DFT results

amorphous Ga2O3, Ga atom (bonded to 4 O and 1 H; to 5 O without the defect; 1.81 Å from the defect) at an O vacancy holding one H (charge +1; as H on metal; the missing O was bonded to 3 Ga; nearest metals Ga at 1.7 Å, Ga at 1.9 Å, Ga at 2.3 Å, Ga at 3.0 Å and Ga at 3.7 Å) | r2SCAN (remark: such values missed their lab check; a learned potential made the glass) | ⁷¹Ga quadrupole coupling constant (C_Q) -15.2 MHz | EFG asymmetry parameter η 0.85
hydroxylated hexagonal La₂O₃(0001) surface at a coverage of 10.0 OH nm⁻², surface O atom (bonded to 2 H and La; donating 2 H bonds to O; 0.5 Å above the adsorbate-free surface's top heavy atom) beside reacted acetylacetone (enol) (split into C5H7O2 (on La) and H (on O)), at a coverage of 0.83/nm² | PBEsol ΔSCF on r2SCAN+rVV10 geometries (remark: its lab check passed, but had no case like this; one of several forms of this termination; the surface is metastable, as it has a lower form; other products may be lower; a little less sure, as it converged slowly) | EB(O 1s) (adsorbate-free surface E_vac = 0, calibrated to one experimental line) 536.25 eV
zirconium (Zr) in P6₃/mmc, cleavage along the (10-10) plane, cut across the 1.87 Å interlayer gap | r2SCAN (remark: r2SCAN probably overstates the clean faces' magnetism) | energy per unit area to pull the two half-crystals rigidly apart by 1.4 Å 2.004 J m-2 | energy per unit area to pull the two half-crystals rigidly apart by 1.9 Å 2.615 J m-2 | energy per unit area to pull the two half-crystals rigidly apart by 2.6 Å 3.160 J m-2 | energy per unit area to pull the two half-crystals rigidly apart by 3.6 Å 3.494 J m-2 | rigid separation energy in the large-separation limit 3.617 J m-2
amorphous In-Ga-Zn oxide (In:Ga:Zn = 5:1:3), Zn atom (bonded to 4 O; 3.33 Å from the defect) at interstitial H (charge -1; as a hydroxyl; nearest metals Zn at 2.4 Å, Zn at 2.5 Å, In at 2.7 Å, In at 3.0 Å and Zn at 3.1 Å) | r2SCAN (remark: such values missed their lab check; a learned potential made the glass; it may ionize in a larger cell; metals trap two of the electrons, and in HSE06 such forms are almost never as stable as charge +1; the sign means little, as η is near 1) | ⁶⁷Zn C_Q -22.0 MHz | EFG asymmetry parameter η 0.93